Calculated properties

| formula | symmetry | case | method | shortest N-V distance [Å] | distance of N from the nearest ideal C site (a vacated one) [Å] |
|---|---|---|---|---|---|
| V2AlC (vanadium aluminum carbide) | P6_3/mmc, #194 | N at a vacancy trap on the C sublattice, N adjacent to 6 V | r²SCAN | 2.00 | 0.00 |